Compound; Symmetry; System; Theory; Atomic volume [Å³ per atom]
HfTiMn4; F-43m; no spin; r²SCAN; 13.1
Sc4Si; I4/m; -; r²SCAN; 22.1